Computed values

When GeSiC$_2$ (space group R3m, no. 160) is calculated with BLYP, the CBM effective mass is 0.34 m0.
We ran rSCAN on TiGeSi$_2$O$_8$ (space group Immm, no. 71) (biaxial ε$_∥$ = +2%, (100) plane) (remark: doubtful) and found that its CBM effective mass is 1.15 m0.
We ran mBJ on As$_2$SiO$_5$ (space group Cmc2$_1$, no. 36) and found that its CBM effective mass is 0.74 m0.
We ran DFT-LDA on ScGaN$_2$ (space group R$\bar{3}$m, no. 166) (cell parameters taken from ScAlN$_2$) and found that its CBM effective mass is 0.47 m0.
We ran DFT-LDA on α-aluminum hydride ([0001] axis strained uniaxially by +1%) and found that its CBM effective mass is 0.31 m0.
When MgZnSc4O8 (space group F-43m) is calculated with mBJ, the CBM effective mass is 1.21 m0.
We ran GGA-PBE on Zn$_2$ZrTiO$_6$ (space group C2/m, no. 12) ((001) plane strained biaxially by +2%, remaining dimensions unchanged) and found that its CBM effective mass is 1.28 m0.
We ran GGA-PBEsol on Ga$_5$P$_2$As$_2$Sb (space group I$\bar{4}$m2, no. 119) (biaxial ε$_∥$ = +3.6%, (001) plane) (remark: doubtful: the gap is so narrow that the bands may be inverted) and found that its CBM effective mass is 0.03 m0.
When Ga$_3$Al$_2$N$_5$ (space group R3m, no. 160) ((0001) plane strained biaxially by +1.5%, remaining dimensions unchanged) is calculated with GGA-PBEsol, the CBM effective mass is 0.20 m0.
When GaAl$_3$O$_6$ (space group R3, no. 146) ([11$\bar{2}$0] axis strained uniaxially by +2%) is calculated with GGA-PBEsol, the CBM effective mass is 0.37 m0.
We ran TPSS on Ga$_5$PAs$_4$ (space group R3m, no. 160) and found that its CBM effective mass is 0.05 m0.
When MgGeN2 (space group P3m1) is calculated with GLLB-SC, the CBM effective mass is 0.19 m0.